DFT results

Formula; Method; Adatom–Ru bond length (shortest) at the most stable site [Å]; had at the global-minimum site (zero at the clean surface's outermost atom) [Å]; Bader charge in the most favourable adsorption site [e]; Adatom local spin magnetic moment, magnitude, by Hirshfeld analysis at the energetically most favourable site [μ_B]; Energy in the hcp hollow less that in the fcc hollow [eV]
individual Pt atom on the (0001) surface of Ru; r2SCAN+rVV10; 2.52; 1.93; -0.40; 0.00; -0.215